Q: What does DFT-HSE06 give for C₈N₄H₂₄BrCl (space group P2₁, no. 4) (remark: doubtful: it includes the strain energy of another functional's geometry)?
A: The ΔH_mix relative to C₄N₂H₁₂Br (P21/c) and C₄N₂H₁₂Cl (P21/c) is 0.230 meV atom⁻¹.